Task: estimate the r2SCAN+rVV10 result for monoclinic Ba4Bi5As2 (space group P2/m, monoclinic).
Answer: CIE 1976 lightness 75, CIELAB red-green coordinate a* 0.00, b* 7 and C* value in CIELAB color space 7

Q: What does r2SCAN meta-GGA give for Pd8Cu2Ge (space group C2/m)?
A: The CIE 1976 lightness is 83, the CIELAB red-green coordinate a* is 0.00, the b* is 5 and the C* value in CIELAB color space is 5.

Q: What does r2SCAN meta-GGA give for tetragonal LaNiAs2 (space group P4/nmm, tetragonal)?
A: The CIE 1976 lightness is 75, the CIELAB red-green coordinate a* is -3, the b* is 5 and the C* value in CIELAB color space is 5.

Task: estimate the r2SCAN meta-GGA result for orthorhombic MoPt3Si4 (space group Pnma, orthorhombic).
Answer: CIE 1976 lightness 72, CIELAB red-green coordinate a* 2, b* -1 and C* value in CIELAB color space 2

Task: estimate the r2SCAN meta-GGA result for HfTiAl6 (space group P4/mmm).
Answer: CIE 1976 lightness 74, CIELAB red-green coordinate a* -3, b* -2 and C* value in CIELAB color space 4

Q: What does r2SCAN meta-GGA give for hexagonal RhNb3Se6 (space group P6322, hexagonal)?
A: The CIE 1976 lightness is 69, the CIELAB red-green coordinate a* is 0.00, the b* is 0.00 and the C* value in CIELAB color space is 1.

Task: estimate the r2SCAN meta-GGA result for tetragonal CaRhAl5 (space group P4/mmm, tetragonal).
Answer: CIE 1976 lightness 83, CIELAB red-green coordinate a* -2, b* 8 and C* value in CIELAB color space 8

Q: What does r2SCAN meta-GGA give for tetragonal NiZn3 (space group I4/mmm, tetragonal)?
A: The CIE 1976 lightness is 77, the CIELAB red-green coordinate a* is 1, the b* is -3 and the C* value in CIELAB color space is 3.